First-principles data

When a Si dangling bond (backed by three Si, a centre of the Pb family) with added H near the interface of SiO2 on Si(110) (0.9 Å into the Si from interface 2) is calculated with HISS (remark: one site in one model; shallow levels aren't counted; a lower structure may be missing), the stable defect charge state q from VBM to CBM of Si is 0.00 e.

When a Si dangling bond (backed by two N and one O) with added Cl near the interface of Si4O5N2 on Si(001) (4.1 Å into the amorphous Si4O5N2 from interface 1) is calculated with HISS (remark: one site in one model; shallow levels aren't counted; a lower structure may be missing), the stable defect charge state q from VBM to CBM of Si is 0.00 e.

We ran HISS on an O vacancy near the interface of HfO2/SiO2 on the (001) surface of Si (0.9 Å inside the a-SiO2 layer, measured from interface 4 at the lower Si (001) face, site with 2 Si neighbours) (remark: one site in one model; shallow levels aren't counted) and found that its stable defect charge state q from VBM to CBM of Si is 0.00 e.